Calculations on As1 Cl1 Fe1 Zn1 (space group Cm) with PBE+D3(BJ) yield a mean bond length between the Fe site and its 4 nearest neighbours of 2.427 Å.